First-principles data

Be6S5O (space group P31m), under biaxial strain of -0.8% in the (0001) plane
functional: LDA
theoretical band gap: 3.54 eV

In4CdP4Se (space group R3m)
functional: r2SCAN+SOC
theoretical band gap: 0.83 eV

Al2ZnCu4Hf (space group P4/mmm)
functional: GGA-PBEsol
theoretical band gap: 0.00 eV

ScCuSi2O6 (space group R32)
functional: optB86b-vdW
theoretical band gap: 0.96 eV

ordered In0.2Al0.8Sb (space group Cm), fixed GaAl4Sb5 cell
functional: HSE
theoretical band gap: 1.64 eV

InPt2Mg (space group P4/mmm)
functional: r2SCAN+SOC
theoretical band gap: 0.00 eV

Co2HfGa (space group P4/mmm)
functional: GGA-PBEsol
theoretical band gap: 0.00 eV

MgGeTe2 (space group P63mc)
functional: HSE
theoretical band gap: 1.53 eV